Calculated properties

| crystal | case | functional | remark | result |
|---|---|---|---|---|
| thermal ALD of Mo on Mo(110) from Mo(CH2CHCH2)4, then H2O | doses: 10 Pa for 2 s then 100 Pa for 10 s, with 5 s purges | a mean-field microkinetic model on RPBE//rev-vdW-DF2 (worse than guessing on published processes) | this model missed its lab check; the precursor already loosens a ligand as it lands; the model has no sink for the precursor's carbon, so any that stays limits growth; saturation is unsure, as dense layers rebuild the surface; no growth of Mo, with solid C favoured; that may be false, as this functional puts deposition too far uphill | net growth per cycle (GPC) of Mo at 100 °C 0.00 atoms/nm²; net growth per cycle (GPC) of Mo at 200 °C 0.00 atoms/nm²; net growth per cycle (GPC) of Mo at 300 °C 0.00 atoms/nm² |
| thermal ALD process for MoSi₂ with MoCl₅ as the first precursor and SiH₂I₂ as the second reactant on Si-terminated tetragonal MoSi₂(112) | doses: 10 Pa for 2 s then 100 Pa for 10 s, with 5 s purges | a mean-field microkinetic model on optB88-vdW//rev-vdW-DF2 (worse than guessing on published processes) | this model missed its lab check; some by-products' volatility is assumed; saturation is unsure, as dense layers rebuild the surface; etching; that may be false, as this functional puts deposition too far uphill | net growth per cycle (GPC) of Mo at 200 °C -2.1 atoms/nm²; net growth per cycle (GPC) of Si at 200 °C -4.3 atoms/nm² |